Within PBEsol at r2SCAN's lattice, substitutional C on the As site (C_As) in cubic BAs (charge -1, Td symmetry, local vibrational mode: the 3rd highest of 4, mostly of atoms other than the defect's C, degenerate, in a phonon gap) (remark: its lab check passed, but had no case like this) is found to have a harmonic mode frequency ω (64-site supercell, Brillouin zone sampled at one point) of 561 1/cm.
gaseous IrF2(NH2) (name: amidodifluoroiridium) was studied in G0W0@ωB97X-D3(BJ)//ωB97X-D3(BJ) (remark: not checked against measurements), where its E_B of occupied level 7 (numbered from the HOMO, degenerate levels grouped) equals 15.3 eV, its E_B of occupied level 8 (numbered from the HOMO, degenerate levels grouped) equals 16.5 eV, its E_B of occupied level 9 (numbered from the HOMO, degenerate levels grouped) equals 17.1 eV, its E_B of occupied level 10 (numbered from the HOMO, degenerate levels grouped) equals 18.8 eV, its E_B of occupied level 11 (numbered from the HOMO, degenerate levels grouped) equals 28.3 eV and its E_B of occupied level 12 (numbered from the HOMO, degenerate levels grouped) equals 35.8 eV.
Within harmonic transition-state theory on rev-vdW-DF2, the reaction MoI4* + Zn* → MoI3* + ZnI* on Mo(110) precovered with 14.3 Zn per nm² (1.12 nm² cell) (remark: this method missed its lab check on clean surfaces' barriers; the path's real top is probably higher; only an estimate, as no saddle converged; may be too fast, as any rise to the separated fragments isn't counted) is found to have a common logarithm of the rate constant of the forward reaction in s⁻¹ per site, at 200 °C and unit coverages of 8.7, a common logarithm of the rate constant of the forward reaction in s⁻¹ per site, at 300 °C and unit coverages of 9.4 and a common logarithm of the rate constant of the forward reaction in s⁻¹ per site, at 400 °C and unit coverages of 9.8.
Within RPBE on rescaled rev-vdW-DF2 geometries, inward diffusion of B at the Ni/Si-terminated NiSi(010) surface (axes b < a < c, 1.7 B atoms/nm², from its most stable site on the surface to that up to 2.15 Å deep) (remark: not checked against measurements) is found to have an E_a (overall, without ZPE) of 1.21 eV.
Within HSE06, substitutional S on the O site (S_O) in ordered Hf0.5Zr0.5O2 (Pc) (on the O sublattice with 2 Hf and 2 Zr neighbours, average bond length 2.19 Å, total magnetization 0 μB for q = +6 and 1 μB for q = +5) (remark: it has rearranged away from the named sites; one charge is never the lowest (negative U); an unsure charge correction; a lower structure may be missing; such energies were too low in their lab check) is found to have a vertical transition energy for radiative electron capture, initial charge state +6 of 1.06 eV and an E_opt (vertical), electron photoionization to the conduction band from charge +5 of 5.11 eV.
B occupying a lattice site of Si with additional H near the interface between a film of Si3N4 and its Si(001) substrate (at a depth of 0.7 Å in the Si from interface 1) was studied in r²SCAN (remark: one site in one model; shallow levels aren't counted; includes a wider rearrangement of the stack), where its charge state of lowest formation energy over the whole Si band gap equals 0.00 e.
O on P's site next to O on P's site in zinc-blende InP (F-43m) (charge +2, C2v symmetry, atom: one of the defect's two O, with 3 In as neighbours) was studied in r²SCAN (remark: the structure may be metastable in r2SCAN), where its ω_E (stiffest axis, all other atoms clamped) equals 390 1/cm, its single-atom vibrational frequency along the axis of intermediate stiffness with all other atoms frozen equals 374 1/cm and its ν̃_E (softest axis, all other atoms fixed) equals 219 1/cm.
a SrTiO3–BaZrO3 perovskite superlattice with (111) orientation (alternating 1 and 1 cation layers, stress-free, space group P1, pseudocubic axes with a ≤ b ≤ c) was studied in PBEsol (remark: not checked against measurements; its symmetry isn't settled; omits the quantum motion that keeps real SrTiO3 non-polar), where its average polar shift of Ti in the a direction equals 0.000 angstrom, its mean Ti polar displacement along the b axis equals 0.003 angstrom, its mean Ti polar displacement along the c axis equals 0.000 angstrom and its P_ion (formal charges) equals 0.5 μC/cm2.
Ir diffusion along the Rh(111)/Ti-terminated TiN(111) coincidence interface (16:13 lattice match, 13.9° rotation, strains of -0.4% and -0.4% in TiN) was studied in PBEsol (remark: the same calculation in r2SCAN missed its lab check; an idealized interface; metastable, as the host can rebuild around the defect), where its excess energy of the Ir_Rh–V_Rh defect complex over the most favorable Ir state there equals 1.49 eV.
An F atom (bonded to Zr of the surface) of reacted CF2 (split into CHFO (with OH from the slab, on Zr) and F (on Zr)) on hydroxylated m-ZrO2(-111) slab with 4.5 bridge-bonded OH per nm² of surface (at a coverage of 0.75/nm²) was studied in HSE06 ΔSCF on r2SCAN+rVV10 geometries (remark: not checked against measurements; other products may be lower), where its ΔBE(F 1s) vs. F bonded to C in CF2(g) equals -7.10 eV.
Within r2SCAN+rVV10, a gain peak (mostly the O-H stretch of OH bonded to two Al) in the infrared difference spectrum (after less before, reacting groups only, field normal to the surface, 20 cm-1 line width) of the step O-H* + (O)2MoF4* → (O)3MoF3* + HF (earlier: MoF6 binds at O-H and loses F as HF, then the grafted group loses F as HF to another O-H) on hydroxylated α-Al2O3(0001) with a bridging OH density of 15.3 nm⁻² (1.4 nm² per periodic cell) (remark: such values missed their lab check in r2SCAN+rVV10; the product may have lower forms) is found to have a harm. freq. of 3831 1/cm.
the reaction Ru(C6H6)(tmm)* → Ru(C6H6)* + tmm* on Ru(0001) precovered with 7.5 CO per nm² (1.59 nm² cell, tmm: trimethylenemethane) was studied in harmonic transition-state theory on optB88-vdW//rev-vdW-DF2 (remark: the same calculation in rev-vdW-DF2 missed its lab check on clean surfaces' barriers; the path may rise further; only an estimate, as no saddle converged; may be too fast, as any rise to the separated fragments isn't counted), where its log10 k_fwd (s⁻¹) at 200 °C equals -31.1, its log10 k_fwd (s⁻¹) at 300 °C equals -23.6, its log10 k_fwd (s⁻¹) at 400 °C equals -18.3 and its log₁₀ of the reaction probability per gas-surface collision at 300 °C, without blocking by the layer equals -26.7.
Within RPBE on r2SCAN+rVV10 geometries, one Ga atom on free-standing pristine monolayer 1T-SnS2 (remark: the same calculation in r2SCAN+rVV10 missed its lab check; a lower state that displaces an atom of the sheet isn't counted) is found to have an E_sheet + E_free atom − E_sheet+atom at the most stable site of 1.85 eV.
The reaction NH3(g) → NH2* + H* (dissociative adsorption) at the two atoms of one dimer (bare As and bare As) on clean GaAs(001)-c(4×4)β (the dimer is the middle one of its block, 1.28 nm² cell) was studied in transition-state theory on RPBE//r2SCAN+rVV10 (remark: r2SCAN+rVV10 missed its lab check on barriers), where its log10 of the number of barrier crossings per second per free site from the gas at 1 Torr, 400 °C equals -15.0, its log10 of the number of barrier crossings per second per free site from the gas at 1 Torr, 550 °C equals -11.7 and its log10 of the number of barrier crossings per second per free site from the gas at 1 Torr, 700 °C equals -9.4.
An O atom (bonded to 1 In and 3 Zn; 2.73 Å from the defect) at two interstitial H from a split H2 (charge 0; as one H on metal and a hydroxyl; the metals nearest to either H are Zn at 1.7 Å, Zn at 1.8 Å, In at 2.7 Å, Zn at 2.7 Å and Zn at 2.7 Å) in amorphous phase of In-Ga-Zn-O with 5:1:6 cation stoichiometry was studied in r²SCAN (remark: not checked against measurements; a learned potential made the glass; with the core hole its sign may differ), where its initial-state O 1s core-level shift (CLS) from the mean O binding energy in the defect-free film equals 0.55 eV and its initial-state ΔBE(O 1s) vs. the same atom without the defect equals -0.16 eV.
The recoil ejection of H from the surface of AlN(10-10) with one F on each top Al and one H on each top N (one trajectory with 5.507 eV imparted along the outward normal to H lying 0.64 Å below the uppermost atom and held to the surface by 1 H-N bond, 0.93 nm² surface cell at 0 K) was studied in r2SCAN molecular dynamics, where its restoring force on H at 1.79 fs equals 4.90 eV/Å, its restoring force on H at 4.32 fs equals 2.54 eV/Å, its restoring force on H at 8.34 fs equals 0.85 eV/Å, its restoring force on H at 14.13 fs equals 0.29 eV/Å and its restoring force on H at 21.44 fs equals 0.11 eV/Å.